When Li4GeO4 in Cmcm is calculated with WC, the computed direct band gap is 4.228 eV.
We ran GGA-PBE on NbTaSc<sub>2</sub>N<sub>4</sub> in P3m1 (-1.2% biaxial strain parallel to (11-20)) and found that its lattice strain Δd/d<sub>0</sub> of the (11-20) planes is 0.704 %.
When Ga<sub>4</sub>As<sub>3</sub>Bi in Pmm2 (at p = 2 GPa) is calculated with GFN1-xTB (tight binding), the average volume per atom is 26 Å^3/atom.
We ran GGA-PBEsol on WSn<sub>2</sub>TeS<sub>8</sub> in Pmm2 (remark: doubtful: the cells may differ in a second way, such as a distortion that only some of them made, so their differences needn't come from the stated change) and found that its density ρ is 4.978 g cm⁻³, its nearest-neighbor distance averaged over all atoms is 2.374 angstrom, its lattice parameter along the a axis is 3.301 angstrom, its unit-cell edge length b is 9.455 angstrom, its lattice parameter c is 8.605 angstrom and its average distance from the Te site to its 6 nearest neighbors is 2.667 angstrom.
We ran PBE+D3(BJ) on CdI2-type NiTe<sub>2</sub> and found that its density of states N(E) averaged over approximately E<sub>F</sub> ± 0.2 eV is 0.530 states/eV per atom and its Fermi velocity averaged over the Fermi surface is 6.108 10⁵ m/s.
When Ge<sub>2</sub>Y<sub>2</sub>Te<sub>5</sub> in P-3m1 is calculated with DFT-LDA, the computed direct band gap is 0.849 eV.
When GeSi2O6 in C2 is calculated with GGA-PBEsol (remark: doubtful), the hole eff. mass (directional harmonic avg.) is 3.397 m_e.
We ran GGA-PBE on B<sub>3</sub>P<sub>2</sub>Sb in Imm2 and found that its Hill shear modulus is 127.2 GPa, its Young's modulus (Voigt–Reuss–Hill average) is 291.1 GPa, its Poisson's ratio (Hill) is 0.145, its H<sub>V</sub> (empirical estimate) is 19.20 GPa and its speed of sound (longitudinal, polycrystalline) is 8.360 km/s.